DFT results

PtAgO₃ (Cmcm) by r2SCANh (remark: the magnetic order is undecided) -> largest atomic moment 0.24 μB, magnetisation 0.20 T, lead of parallel spins over the best other order 9 meV per magnetic atom
Pd₁₀Mn₉Ge₈ (R3m) by DFT-r2SCAN -> largest atomic moment 4.04 μB, magnetisation 0.99 T, size of the spin polarisation at Fermi level 22 %, lead of parallel spins over the best other order 87 meV per magnetic atom
GdAg11GaAs3Se16 (Cm) by DFT-r2SCAN (remark: the magnetic order is undecided) -> largest atomic moment 6.98 μB, magnetisation 0.10 T, lead of parallel spins over the best other order -2 meV per magnetic atom
Zn₃Ni₂U (Imm2) by DFT-r2SCAN -> largest atomic moment 2.18 μB, magnetisation 0.00 T, size of the spin polarisation at Fermi level 0.00 %, lead of parallel spins over the best other order -40 meV per magnetic atom
ZnMn₆B₆ (Cmmm) by DFT-PBEsol (remark: the magnetic order is undecided) -> largest atomic moment 1.57 μB, magnetisation 0.00 T, size of the spin polarisation at Fermi level 0.00 %, lead of parallel spins over the best other order -1 meV per magnetic atom
Bi₁₇GdAs₆Te₁₈ (P1) by r2SCAN+rVV10 (remark: the magnetic order is undecided) -> largest atomic moment 7.03 μB, magnetisation 0.06 T, lead of parallel spins over the best other order -1 meV per magnetic atom
MnU4N8 (P-1) by DFT-r2SCAN -> largest atomic moment 3.31 μB, magnetisation 0.46 T, size of the spin polarisation at Fermi level 100 %
Ru₄TiSr₂Ba₄CsO₁₈ (P-3m1) by r2SCAN+rVV10 (remark: the magnetic order is undecided) -> largest atomic moment 1.31 μB, magnetisation 0.03 T, size of the spin polarisation at Fermi level 100 %, lead of parallel spins over the best other order -137 meV per magnetic atom
AlV2O4 (P21/m) by DFT-r2SCAN -> largest atomic moment 2.00 μB, magnetisation 0.00 T, lead of parallel spins over the best other order -147 meV per magnetic atom
SnMn₃ZrB (P6/mmm) by DFT-r2SCAN (remark: the magnetic order is undecided) -> largest atomic moment 2.45 μB, magnetisation 0.00 T, size of the spin polarisation at Fermi level 0.00 %, lead of parallel spins over the best other order -2 meV per magnetic atom
VLaNaO₄ (P4/nmm) by DFT-r2SCAN -> largest atomic moment 0.66 μB, magnetisation 0.00 T, lead of parallel spins over the best other order -68 meV per magnetic atom
Re₄ScN₃ (P-6m2) by DFT-r2SCAN (remark: the magnetic order is undecided) -> largest atomic moment 0.30 μB, magnetisation 0.08 T, size of the spin polarisation at Fermi level 6 %, lead of parallel spins over the best other order 1.7 meV per magnetic atom
TcBi₃Ag₂₀F₃₂ (I-4) by DFT-r2SCAN (remark: the magnetic order is undecided) -> largest atomic moment 2.43 μB, magnetisation 0.06 T, lead of parallel spins over the best other order 0.0 meV per magnetic atom
Ag3BiRu2(SO4)6 (C2) by r2SCAN+U -> largest atomic moment 0.66 μB, magnetisation 0.00 T, lead of parallel spins over the best other order -3 meV per magnetic atom
Fe₁₆CdGe₇O₃₂ (Cm) by r2SCAN+U (remark: the magnetic order is undecided) -> largest atomic moment 3.89 μB, magnetisation 0.65 T, lead of parallel spins over the best other order -12 meV per magnetic atom
Zr₃ScC₃ (C2/m) by r2SCAN+rVV10 (remark: the magnetic order is undecided) -> largest atomic moment 0.07 μB, magnetisation 0.03 T, size of the spin polarisation at Fermi level 9 %
Mn₇Si₂B₆ (Pmmn) by DFT-r2SCAN (remark: the magnetic order is undecided) -> largest atomic moment 2.26 μB, magnetisation 0.80 T, size of the spin polarisation at Fermi level 9 %, lead of parallel spins over the best other order -14 meV per magnetic atom
NiTh5O8 (P-3m1) by DFT-r2SCAN (remark: the magnetic order is undecided) -> largest atomic moment 0.09 μB, magnetisation 0.03 T, size of the spin polarisation at Fermi level 20 %
Ir₂MnW (P4/mmm) by DFT-r2SCAN -> largest atomic moment 3.59 μB, magnetisation 0.00 T, size of the spin polarisation at Fermi level 0.00 %, lead of parallel spins over the best other order -312 meV per magnetic atom
EuSn(BO3)2 (R-3) by DFT-r2SCAN (remark: the magnetic order is undecided) -> largest atomic moment 6.75 μB, magnetisation 0.68 T, lead of parallel spins over the best other order -1 meV per magnetic atom
Co10Sb3 (P63/mmc) by DFT-r2SCAN -> largest atomic moment 1.92 μB, magnetisation 1.05 T, size of the spin polarisation at Fermi level 61 %, lead of parallel spins over the best other order 51 meV per magnetic atom
Au₃CuHf₅ (I4mm) by DFT-r2SCAN (remark: the magnetic order is undecided) -> largest atomic moment 0.27 μB, magnetisation 0.00 T, size of the spin polarisation at Fermi level 0.00 %, lead of parallel spins over the best other order -2 meV per magnetic atom
NaU2Hf4P7 (C2/m) by DFT-r2SCAN (remark: the magnetic order is undecided) -> largest atomic moment 2.09 μB, magnetisation 0.07 T, size of the spin polarisation at Fermi level 30 %, lead of parallel spins over the best other order 0.0 meV per magnetic atom
CrCuK₂F₆ (Fm-3m) by DFT-HSE06 (remark: the magnetic order is undecided) -> largest atomic moment 2.44 μB, magnetisation 0.00 T, lead of parallel spins over the best other order -1 meV per magnetic atom